Simulation summary

r2SCAN+rVV10 predicts that tetragonal Ga₄SnSb₂Se (space group No. 121) has a rms displacement along one axis at 0 K (Ga) of 0.046 Å, a rms displacement along one axis at 0 K (Sn) of 0.040 Å, a rms displacement along one axis at 0 K (Sb) of 0.039 Å and a rms displacement along one axis at 0 K (Se) of 0.043 Å.
r2SCAN+rVV10 gives monoclinic NbBr₄ (space group No. 12) a mean phonon frequency (Nb) of 188 cm-1 and a mean phonon frequency (Br) of 123 cm-1.